DFT results

monoclinic Al14Mg3O24 (Cm, #8), aluminum self-interstitial / r2SCAN with HSE06 band edges (remark: further charges may be stable) / E(3+/+) - E_VBM: 5.55 eV / E_CBM - E(3+/+): 0.88 eV
monoclinic ordered ZrSe0.5S1.5 (C2/m, #12), sulfur self-interstitial / HSE06 (remark: further charges may be stable) / E(0/2-) - E_VBM: 1.13 eV / E_CBM - E(0/2-): 0.22 eV
double perovskite Ba2MgWO6 (Fm-3m), K on Ba's site / DD-RSH-CAM (remark: further charges may be stable) / E(+/0) - E_VBM: 1.44 eV / E_CBM - E(+/0): 4.09 eV
trigonal yttrium oxide fluoride, interstitial iron / r2SCAN with HSE06 band edges (remark: further charges may be stable) / E(4+/3+) - E_VBM: 1.10 eV
Sr2InTaO6 (P21/c), Ta vacancy / DD-RSH-CAM / E(3+/2+) - E_VBM: 2.01 eV / E_CBM - E(3+/2+): 5.23 eV
beta-silver bismuth diselenide, bismuth vacancy / HSE06 / E(+/3-) - E_VBM: 0.14 eV / E_CBM - E(+/3-): 0.59 eV
tetragonal MgSrSbF (P4/nmm, #129), antimony-on-fluorine antisite / DD-RSH-CAM (remark: further charges may be stable) / E(2+/0) - E_VBM: 0.79 eV / E_CBM - E(2+/0): 1.18 eV / E(0/-) - E_VBM: 1.73 eV / E_CBM - E(0/-): 0.24 eV
SnO glass (atomic ratio Sn:O = 33.3:66.7), interstitial silver, ⟨…⟩ over sites / HSE06 (remark: this method failed its lab check; a learned potential made the glass) / E(3+/2+) - E_VBM: 1.29 eV / E_CBM - E(3+/2+): 1.01 eV / E(3+/+) - E_VBM: 1.21 eV / E_CBM - E(3+/+): 1.10 eV
monoclinic diantimony triselenide (C2/m, #12), selenium-on-antimony antisite, site multiplicity 4, Wyckoff letter i, coordinates 0.11, 0, 0.45 / DD-RSH-CAM / E(+/-) - E_VBM: 0.22 eV / E_CBM - E(+/-): 0.51 eV
tetragonal Hf2Y2O5Se2 (I4/mmm, #139), niobium at the hafnium position / r2SCAN with HSE06 band edges (remark: further charges may be stable) / E(+/0) - E_VBM: 1.64 eV / E_CBM - E(+/0): 1.46 eV / E_CBM - E(0/-): 0.50 eV
B-diniobium pentoxide (C2/c, #15), niobium vacancy / r2SCAN with HSE06 band edges / E(0/-) - E_VBM: 1.46 eV
diamond cubic Si (Fd-3m), Na on Si's site / HSE06 / E(+/0) - E_VBM: 0.41 eV / E_CBM - E(+/0): 0.74 eV [measured: Si (Fd-3m): defect level below the conduction band 0.0315 eV (for Na, donor, electrical)]
ZnSnO glass (atomic ratio Zn:Sn:O = 20:20:60), interstitial cobalt, ⟨…⟩ over sites / HSE06 (remark: this method failed its lab check; a learned potential made the glass; only 3 of 6 sites gave a value; often metastable) / E(2+/+) - E_VBM: 3.28 eV / E_CBM - E(2+/+): -0.80 eV
orthorhombic In2AuCuS4 (Fmm2, #42), fluorine at the sulfur position, Wyckoff 8d, x = 0.22, y = 0, z = 0.86 / HSE06 (remark: further charges may be stable) / E(+/-) - E_VBM: 1.68 eV / E_CBM - E(+/-): 0.07 eV
rhombohedral CaSrNF (R3m, #160), calcium vacancy / HSE06 (remark: further charges may be stable) / E(+/-) - E_VBM: 1.17 eV / E_CBM - E(+/-): 1.68 eV
monoclinic zirconium(IV) oxide, defect pair of nitrogen at the oxygen position and calcium at the zirconium position / HSE06 / E(3+/2+) - E_VBM: 1.24 eV / E_CBM - E(3+/2+): 4.04 eV / E(2+/+) - E_VBM: 1.87 eV / E_CBM - E(2+/+): 3.41 eV
monoclinic MoTmO4F (C2/m, #12), oxygen-on-fluorine antisite / HSE06 (remark: 4f levels left out) / E(2+/+) - E_VBM: 0.61 eV / E_CBM - E(2+/+): 4.60 eV / E(+/0) - E_VBM: 2.53 eV / E_CBM - E(+/0): 2.69 eV
hexagonal barium aluminum borate difluoride (P-62c, #190), lanthanum at the barium position / r2SCAN with HSE06 band edges (remark: further charges may be stable) / E(+/-) - E_VBM: 7.13 eV / E_CBM - E(+/-): 1.17 eV / E(-/3-) - E_VBM: 7.84 eV / E_CBM - E(-/3-): 0.47 eV
rhombohedral Al2C3N6 (R-3c, #167), aluminum vacancy / HSE06 / E(-/3-) - E_VBM: 1.89 eV / E_CBM - E(-/3-): 2.28 eV
scheelite-type YVO4 (I41/a), Si on V's site / HSE06 / E(0/-) - E_VBM: 0.95 eV / E_CBM - E(0/-): 3.45 eV
bixbyite diindium trioxide (Ia-3, #206), interstitial phosphorus / r2SCAN with HSE06 band edges / E(+/0) - E_VBM: 2.57 eV
GaO glass (atomic ratio Ga:O = 40:60), copper at the gallium position, ⟨…⟩ over sites / HSE06 (remark: this method failed its lab check; a learned potential made the glass) / E(0/-) - E_VBM: 1.50 eV / E_CBM - E(0/-): 2.25 eV
rhombohedral SbAsTeSe2 (R3m, #160), arsenic vacancy / HSE06 (remark: further charges may be stable) / E(+/3-) - E_VBM: 0.06 eV / E_CBM - E(+/3-): 0.42 eV
MgGeSb2 (I-42d), O on Sb's site / HSE06 / E(+/0) - E_VBM: 0.24 eV / E_CBM - E(+/0): 0.76 eV / E(0/-) - E_VBM: 0.26 eV / E_CBM - E(0/-): 0.74 eV
rhombohedral LuTlTe2 (R-3m, #166), tellurium self-interstitial / HSE06 (remark: further charges may be stable) / E(0/2-) - E_VBM: 0.67 eV / E_CBM - E(0/2-): 0.29 eV
trigonal CsTa3O12Se2 (P-3m1, #164), nitrogen at the oxygen position, site multiplicity 6, Wyckoff letter i, coordinates 0.49, 0.51, 0.82 / r2SCAN with HSE06 band edges (remark: further charges may be stable) / E(3+/-) - E_VBM: 1.90 eV / E_CBM - E(3+/-): 2.24 eV
monoclinic CdCu2SiSe3S (Cm, #8), phosphorus at the silicon position / HSE06 / E(+/0) - E_VBM: 1.30 eV / E_CBM - E(+/0): 0.37 eV / E(0/-) - E_VBM: 1.49 eV / E_CBM - E(0/-): 0.18 eV
spinel tritin tetranitride (Fd-3m, #227), tin self-interstitial / r2SCAN with HSE06 band edges (remark: further charges may be stable) / E(+/0) - E_VBM: 1.63 eV
rhombohedral Bi3Mg3La (R-3, #148), lanthanum-on-magnesium antisite / HSE06 / E(+/0) - E_VBM: 0.72 eV / E_CBM - E(+/0): 0.32 eV
orthorhombic Fe2MoP12 (Pbcn, #60), phosphorus vacancy, Wyckoff 8d, x = 0.17, y = 0.02, z = 0.8 / r2SCAN with HSE06 band edges / E(0/-) - E_VBM: 0.57 eV / E_CBM - E(0/-): 0.07 eV
orthorhombic PtNa2Se2 (Cmc2_1, #36), nitrogen at the selenium position, at (0, 0.05, 0.26), Wyckoff 4a / HSE06 / E(0/-) - E_VBM: 1.47 eV / E_CBM - E(0/-): 0.35 eV
monoclinic NaYPO4F (C2/m, #12), oxygen-on-fluorine antisite / r2SCAN with HSE06 band edges (remark: further charges may be stable) / E(+/0) - E_VBM: 1.43 eV / E_CBM - E(+/0): 6.09 eV / E(0/-) - E_VBM: 2.30 eV / E_CBM - E(0/-): 5.22 eV